Simulation summary

| Compound | Functional | Proportion of atoms entering the seed by place exchange [%] |
|---|---|---|
| Au on Pd(100) (strain −2%, substrate temperature 310 K, deposition rate 0.2 ML/s) | PBE hop and exchange barriers with kinetic Monte Carlo | 0.0 |
| Al on Al(100), at 280 K and 0.5 ML/s | PBE hop and exchange barriers with kinetic Monte Carlo | 0.0 |
| Ag on Pd(100), at 380 K and 100 ML/s | PBE hop and exchange barriers with kinetic Monte Carlo | 0.0 |
| Cu on Pd(100) (strain −2%, substrate temperature 284 K, deposition rate 0.001 ML/s) | PBE hop and exchange barriers with kinetic Monte Carlo | 0.0 |
| Cu/Cu(100) (ε = +2%, T = 365 K, F = 0.02 ML/s) | PBE hop and exchange barriers with kinetic Monte Carlo | 0.0 |
| Ag on Ag(100), at 412 K and 100 ML/s | PBE hop and exchange barriers with kinetic Monte Carlo | 0.0 |
| Cu grown on Rh(100) at 300 K with a deposition rate of 0.01 ML/s | PBE hop and exchange barriers with kinetic Monte Carlo | 0.0 |